Computed values

Within r2SCAN+rVV10, a shorted capacitor of tetragonal (P4mm) BaTiO3 (001) between Pt(001) electrodes (17 cation planes thick, ending in BaO, fcc Pt strained to fit the film, abrupt single-domain model, with La in place of all the outermost cations at its top interface, polarized away from the top interface, at the interface that the polarization points away from) (remark: not checked against measurements) is found to have an areal number density of film La to electrode Pt contacts of 25.4 per nm², a minimum d(La–Pt) across the interface (film La, electrode Pt) of 3.36 Å and an average La(film)–Pt(electrode) contact distance of 3.36 Å.